Simulation summary

GaAs (F-43m) with Sc on 1.56% of the Ga sites (3.4×10²⁰ cm⁻³), periodic array of neutral dopants, at the undoped r2SCAN lattice, no spin-orbit coupling
functional: r2SCAN
remark: not checked against measurements
energy of the conduction valley at L relative to the band edge (undoped host): 0.410 eV
change on doping in the energy of the conduction valley at L relative to the band edge: -0.012 eV

zincblende gallium monophosphide, H at an interstitial site (H(i)), charge +1, C3v symmetry, local vibrational mode: the highest of 4, mainly a stretch of P-H
functional: r2SCAN
remark: rough, as the stretch pulls hard on its neighbours
isotope shift of the harmonic wavenumber (D in place of the defect's H): -676.8 cm-1
harmonic H/D wavenumber ratio (D in place of the defect's H): 1.397

bare Mo(110), ordered monolayer of the alcohol C10H5F17O (R-OH → RO* + ½ H2, R = 1H,1H,2H,2H-perfluorodecyl), 2.38 molecules per nm², 1 per cell
functional: optB88-vdW on rev-vdW-DF2 geometries
remark: not checked against measurements
reaction energy per molecule (from the uncoated surface and the gas, negative if favourable): -2.85 eV

excess Sr atom dissolved in OSG (SiCOH) with 1 methyl : 3 Si, charge state +2, averaged over cells
functional: PBEsol on r2SCAN geometries
remark: not checked against measurements; the glass is a bond-switching model
barrier to migrate 10 Å from its lowest site: 1.12 eV